First-principles data

Be on W's site in amorphous Ta40W35Si25, mean over sites by DFT-r2SCAN (remark: not checked against measurements; a learned potential made the glass; only 1 site gave a value; sites were chosen for an easy hop of the host's atom) -> dopant–vacancy pair binding energy, adjacent W vacancy, positive if attractive 0.36 eV, energy barrier for hopping into an adjacent W vacancy 2.12 eV, difference in vacancy-mediated diffusion activation energy from W self-diffusion, taken as barrier difference less vacancy binding energy -1.01 eV
V on W's site in amorphous W50Si20N30, mean over sites by PBEsol on r²SCAN geometries (remark: not checked against measurements; a learned potential made the glass; sites were chosen for an easy hop of the host's atom) -> dopant–vacancy pair binding energy, adjacent W vacancy, positive if attractive 0.02 eV, difference in vacancy-mediated diffusion activation energy from W self-diffusion, taken as barrier difference less vacancy binding energy -0.13 eV